{"formula": "LiAlSi2O6", "sg": "P1", "xc": "PBE", "calculated density [g cm⁻³]": 1.99, "ΔE vs. competing phases [meV/atom]": 21, "cohesive energy [eV/atom]": 6.06, "experiment": "LiAlSi2O6 (spodumene, C2/c): density 3.188 g/cm³"}
{"formula": "Cs2Ag2ZrTe4", "sg": "P42/mcm", "xc": "r2SCAN", "calculated density [g cm⁻³]": 5.31, "ΔE vs. competing phases [meV/atom]": -48, "cohesive energy [eV/atom]": 3.39}